crystal; space group; case; theory; remark; result
gas-phase dissociation nPrSH → CH2CH2SH + CH3; -; parent molecule: 1-propanethiol; PBE0-D3(BJ)//ωB97X-D3(BJ); not checked against measurements; bond dissociation energy (BDE) at 0 K 3.65 eV
clean Mo(110); -; reaction AlCl3 → AlCl2* + Cl* (dissociative adsorption), periodic surface cell, 1.12 nm²; r²SCAN+rVV10; "this method missed its lab check on barriers; no saddle was found; the barrier from the intact adsorbed state is unknown"; activation barrier from the start of the path 0.00 eV
LaNiO3(001)/Pca2_1-ZrO2(001)/LaNiO3(001) heterostructure in short circuit with LaO electrode termination at both interfaces; -; 8 cation planes thick, cubic perovskite LaNiO3 strained to fit the film, abrupt single-domain model, polarization counted from cubic fluorite, planes counted from the interface that the polarization points away from; r²SCAN+rVV10; "not checked against measurements; the electrode is strained by up to 5.7%; an electrode reconstructed"; "average Bader charge of the cations in cation plane 1 2.64 e; average Bader charge of the cations in cation plane 2 2.68 e; average Bader charge of the cations in cation plane 3 2.68 e; average Bader charge of the cations in cation plane 4 2.68 e; average Bader charge of the cations in cation plane 5 2.68 e; average Bader charge of the cations in cation plane 6 2.68 e"
the gas-phase ion-pair formation e⁻ + InMe(OH) → In(OH)⁺ + CH3⁻ + e⁻; -; -; r²SCAN-D4//ωB97X-D3(BJ); not checked against measurements; E_th (thermochemical, 0 K) 9.72 eV
layered hexagonal phase of AlN with a scandium cation fraction of 50%, constrained to stay flat; -; in-plane lattice fixed to that of wurtzite (0001) at -2% biaxial strain, one Al24Sc24N48 special quasirandom structure; HSE06 on r²SCAN+rVV10 geometries; not checked against measurements; "valence-band maximum (VBM) position vs. that of the WZ film, with energies lined up at the anions 1.48 eV; anion-aligned CBM shift from the wurtzite film -0.92 eV"
V_Si near the interface of 4H-SiC with SiO2 on both polar c-plane faces; -; SiC side of interface 2 between C-face 4H-SiC(000-1) and SiO2, depth 6.4 Å, site with bonds to 4 C; HISS; "one site in one model; shallow levels aren't counted; the defect moves or rebonds away from this site"; "equilibrium defect charge at E_F − E_V = 0, referenced to the 4H-SiC valence band 2 e; equilibrium charge state at E_F = E_C in 4H-SiC -4 e"
isolated slab of 5 cation layers cleaved from bulk brookite TiO2 parallel to (010); -; 9.2 x 5.4 x 5.1 Å reference cell for hkl, uncovered surfaces; r²SCAN+rVV10; not checked against measurements; "cation layer 1 effective coordination number (layers numbered from the surface, mean of top and bottom) 4.5; cation layer 2 effective coordination number (layers numbered from the surface, mean of top and bottom) 5.5; cation layer 3 effective coordination number (layers numbered from the surface, mean of top and bottom) 5.6"
β-Si3N4(0001) with Cl and NH coverages of 6.0 and 6.0 nm⁻²; -; aniline adsorbed, 1.50 nm² slab cell, gas phase at 10 Pa; transition-state theory on HSE06-D3(BJ)//r²SCAN+rVV10; not checked against measurements; base-10 logarithm of the equilibrium fractional coverage of the intact adsorbate at 250 °C, without reactions -8.6
the fifth intermediate in the aqueous cleavage of the Si-N bond of SiF3-N(SiH3)2 (a cluster model of silicon nitride) by NH2O⁻; -; "3 further explicit waters, etchant at 1 mol/L, associative path; at this point: adduct"; B3LYP-D4/C-PCM; -; Si–N distance to the leaving group 2.092 Å
α-quartz silicon(IV) oxide; -; pair made of F on the O site and the O vacancy, charge 0, spin 1/2, about C1 symmetry, nucleus: Si with 2 O at 1.65 Å and 1 Si at 2.40 Å, part of the defect and with the most spin; HSE; -; "net spin within the atom's Voronoi cell 0.598 electrons; l = 0 projected spin population in the atom's PAW sphere 0.068 electrons; p-orbital spin population in the atom's PAW sphere 0.187 electrons; atomic d spin population ρ_d (PAW sphere) 0.012 electrons"
bare Cu(111) versus methylated amorphous SiO2 (a model of SiOCH), with 2.8 Si-CH3 and 1.4 OH per nm²; -; "initial uptake of tricarbonyl(1,3-cyclohexadiene)ruthenium after the inhibitor bis(dimethylamino)dimethylsilane (100 Pa; a full layer wherever it stays), precursor at 10 Pa"; transition-state theory on r²SCAN+rVV10 (no better than guessing on published processes); "this method missed its lab check on sticking probabilities; first steps on ideal surfaces, not a film's selectivity; one patch of a glass that a learned potential made; the limits are for a further step that takes 1 s or no time; the slab may have a lower form; this approach missed its lab check on selectivity; uptake on SiOCH may be too high"; "lower bound on the orders of magnitude by which uptake is faster on Cu(111) than on SiOCH at 350 °C 13.9; upper limit of log10 of the uptake rate on Cu(111) over that on SiOCH at 350 °C 16.4"
tetragonal (P42/nmc) HfO2 with Y on 12.5% of the cation sites and compensating vacancies on 3.12% of the O sites, with the dopants filling adjacent cation planes in turn, normal to the polar phase's c axis; -; stress-free, Hf28Y4O62 cell; r²SCAN; "the same calculation in r2SCAN+rVV10 missed its lab check; the tetragonal cell is distorted, and is tetragonal only on average"; "mean static dielectric constant at fixed strain 29.3; lowest eigenvalue of the clamped static dielectric tensor 23.5; intermediate principal static dielectric constant at constant strain 31.8; highest principal static k value at fixed strain 32.5"
monoclinic HfO2; P21/c; vacancy of Hf, charge +1, spin 1/2, about C1 symmetry, nucleus: O with 3 Hf at 2.08 to 2.19 Å and 1 O at 2.19 Å, 2.19 Å from the atom with the most spin; DD-PBE0 on HSE06 geometries; "a lower, rearranged state exists; the state is in doubt"; "Fermi contact hyperfine coupling a_iso of ¹⁷O -54.2 MHz; uniaxial hyperfine constant b of the oxygen-17 nucleus (A∥ = a + 2b) -49.3 MHz; ¹⁷O quadrupolar coupling constant C_Q -5.39 MHz; net spin within the atom's Voronoi cell 0.303 electrons"
non-crystalline InGaZnO4 formed by cooling at 3 kelvin per picosecond; -; "In atom (neighbours O at 2.09, 2.14, 2.16, 2.21, 2.22 and 2.22 Å; nearest metal Ga at 3.00 Å), non-defective cell, melt-quench realization 8"; r²SCAN; "not checked against measurements; a learned potential made the glass"; initial-state contribution to the In 1s binding energy shift from the average over In atoms in the defect-free film -0.40 eV
amorphous In-Zn oxide (In:Zn = 1:3); -; O atom (neighbours Zn at 1.93 Å (which has 4 O), Zn at 1.93 Å (4 O), Zn at 2.05 Å (4 O), In at 2.12 Å (6 O)), defect-free, quenched sample 4, 1 eV broadening, energy scale calibrated to ZnO's measured peak; r²SCAN with a full core hole; "such values missed their lab check; a learned potential made the glass"; "onset energy of the oxygen K-edge NEXAFS spectrum at the 0.25 Mb level 532.06 eV; center of mass of the O K-edge XAS spectrum between 528 and 548 eV 538.82 eV; position of the 1st of 3 absorption peaks at the O K edge 533.8 eV; absorption peak position E_peak at the O K edge (peak 2 of 3) 536.9 eV; energy of the 3rd of 3 peaks in the O K-edge XAS spectrum 545.9 eV"
wurtzite-type AlN with lanthanum substituted on 8.33% of the cation sites; -; 0 GPa, Al44La4N48 quasirandom supercell, single configuration; HSE; -; "ε_11^S (static, ⊥ c) 9.28; c-axis static dielectric constant, strain-clamped 11.18"
gas-phase dissociative electron attachment e⁻ + CF3COMe → CF3C(O)CH2⁻ + H; -; parent molecule: 1,1,1-trifluoroacetone; r²SCAN-D4//ωB97X-D3(BJ); not checked against measurements; E_th (thermochemical, 0 K) 1.39 eV
decomposition of adsorbed Al(CH3CH(CH2)CH3)Cl2 to surface-bound Al(CH3CH(CH2)CH3)Cl and one Cl adatom on the Al-terminated (110) surface of Al3Ta; -; -; r²SCAN+rVV10//rev-vdW-DF2; this method puts whole depositions too far uphill; reaction energy for separately adsorbed reactants and products 0.53 eV
amorphous In-Ga-Zn oxide (In:Ga:Zn = 1:4:1); -; "O atom (bonded to 1 In and 2 Ga; to 1 In and 3 Ga without the defect; 3.30 Å from the defect) at interstitial H (charge +1; as a hydroxyl; nearest metals Ga at 2.5 Å, Ga at 2.5 Å, Ga at 2.7 Å, Ga at 2.7 Å and Ga at 2.8 Å)"; HSE06 on r²SCAN geometries; "such values missed their lab check; a learned potential made the glass"; ¹⁷O quadrupole coupling constant (C_Q) 3.83 MHz
AbA–BcB–AbA–BaB stacking configuration of 4-layer WSe2; -; bottom-up stacking notation, uppercase anions; optB86b-vdW; not checked against measurements; "VBM relative to the vacuum level above -5.044 eV; conduction band minimum relative to the top vacuum level -3.936 eV"
RuCp2 adsorbed on Si(100)-(2×1), with one H on each dimer atom; -; coverage 0.85 per nm², intact; CCSD(T)-corrected RPA+rSE//r²SCAN+rVV10; not checked against measurements; adsorption energy, defined as E(adsorbate/surface) − E(surface) − E(free adsorbate) -0.53 eV
TiHCpCl2 adsorbed on Al-terminated γ-TiAl(110); -; -; rev-vdW-DF2; this method missed its lab check; E_f (vs. Ti(s), CH4(g), HCl(g), H2(g)) 0.38 eV
amorphous Al2O3 surface bearing 7.2 OH groups per nm²; -; inhibitor layer of butanal (bound by butanal → C4H8O*), grafting density 0.9 molecules/nm², 1.11 nm² simulation cell; r²SCAN+rVV10; "one patch of a glass that a learned potential made; the slab has a lower form; this layer may not form"; "mean interatomic distance of the C-Al bonds to the surface 2.45 Å; mean interatomic distance of the C-O bonds to the surface 1.48 Å; mean interatomic distance of the O-Al bonds to the surface 1.79 Å; mean Bader (QTAIM) charge of a molecule's largest adsorbed fragment -0.27 e; inhibitor-induced change in the dipole moment of the cell, relative to the uninhibited surface, positive if its positive end points away from the surface 0.14 e Å"
beta-NbPd3; -; after r2SCAN structural relaxation, unit cell with c < a < b; r²SCAN + SOC; -; "ballistic conductance per unit area across the (001) plane 0.260 ×10¹⁵ S/m²; ballistic conductance per unit area across the (100) plane 0.590 ×10¹⁵ S/m²; ballistic conductance per unit area across the (010) plane 0.193 ×10¹⁵ S/m²; ballistic conductance per unit area across the (110) plane 0.550 ×10¹⁵ S/m²; ballistic conductance per unit area across the (101) plane 0.437 ×10¹⁵ S/m²; ballistic conductance per unit area across the (011) plane 0.259 ×10¹⁵ S/m²"
clean Mo(110) surface versus an a-SiO2 surface with 4.1 OH groups per nm²; -; "initial uptake of MoO2Cl2 after the inhibitor 1,3-dimethylimidazol-2-ylidene (100 Pa; a full layer wherever it stays), precursor pressure of 10 Pa"; transition-state theory on rev-vdW-DF2//r²SCAN+rVV10 (no better than guessing on published processes); "this method missed its lab check on sticking probabilities; first steps on ideal surfaces, not a film's selectivity; one patch of a glass that a learned potential made; the slab has a lower form; this approach missed its lab check on selectivity; uptake on Mo(110) may be too high"; log10 of the uptake rate ratio of Mo(110) to SiO2 at 250 °C 4.0
Co_Al substitutional defect at the coincidence-site interface of RuAl(110) and TiN(111) with Ti termination of TiN; -; one solute atom per 1.64 nm², with TiN strained 1.7% and -1.2% to fit a 13:21 surface-cell match at 11.3° rotation; RPBE; "the same calculation in r2SCAN missed its lab check; an idealized interface, with no sites tried inside the TiN; the conductor would break within itself first"; Rice-Wang strengthening energy per solute atom (positive = strengthening, negative = embrittling), solute remaining on the TiN surface 2.07 eV
polar orthorhombic (Pca21) HfO2 with Sr on 3.12% of the cation sites and compensating vacancies on 1.56% of the O sites; -; single-domain (001) epitaxial film at -3% in-plane biaxial strain, single Hf31SrO63 SQS, 1 ∥ long axis, 3 ∥ polarization defined relative to the fluorite phase; r²SCAN; "not checked against measurements; functionals disagree widely"; piezoelectric stress constant e33 -0.41 C/m2
F-decorated O vacancy near the interface of amorphous SiO2 on amorphous InGaZnO4; -; 2.2 Å into the a-InGaZnO4 from interface 1; r²SCAN; "one site in one model; a lower structure may be missing; not checked against measurements"; "binding energy with respect to atomic F (positive = exothermic binding) at E_F = E_V of amorphous InGaZnO4 4.10 eV; detachment energy of fluorine as a free atom when the Fermi level lies at midgap of amorphous InGaZnO4 4.85 eV; energy required to remove the F atom to a free atom, with the Fermi level at the CBM of amorphous InGaZnO4 5.61 eV"
gas-phase reaction Ru(C2H5)Cp(CO)2 + SiH(NH2)3 → RuH(C2H5)(CO)2 + Si(NH2)3(cyclo[CHCHCHCHCH]); -; "second reactant: a molecular model of a hydride on nitride; surface modeled: silicon nitride"; ωB97M-V//ωB97X-D3(BJ); "not checked against measurements; the saddle lies below the separated products; another of the model's groups binds in the highest saddle, which may lie too low"; H(TS) − H(separated reactants) at 298 K on the singlet (S = 0) surface 155.6 kJ/mol
HN(CH3)2 adsorbed on the Si-terminated TiSi(210) surface (b < c < a); -; -; rev-vdW-DF2; -; "ΔZPE_ads 0.07 eV; Bader charge on the adsorbate (net) 0.00 e; ΔΦ (after minus before adsorption) at one adsorbate per 0.97 nm² -0.88 eV; highest unscaled harmonic adsorbate frequency ω_max 3318 cm^-1"
isolated Cl adatom on an unsupported 1T-PtSe2 monolayer; -; -; r²SCAN+rVV10 + SOC; such values missed their lab check; "(0/+) donor level above the valence band 0.15 eV; donor ionization energy (0/+) 1.25 eV; (+1/0) transition level referenced to vacuum -5.61 eV; acceptor ionization energy (-/0) 0.72 eV; (-/0) acceptor level below the conduction band 0.67 eV; (0/-1) transition level referenced to vacuum -5.03 eV"
interstitial hydrogen in an amorphous HfO2 stack between Ti3AlC(001) electrodes; -; 9.2 Å off the electrode's outermost plane at interface 1, located in a-HfO2, 7.2×10¹³ per cm²; LAK; "one site in one model; includes a wider rearrangement of the stack; far spins add noise; only one void was searched; not checked against measurements"; formation energy with the electron reservoir at the electrode Fermi level and H2 molecules as the atomic reservoir -0.49 eV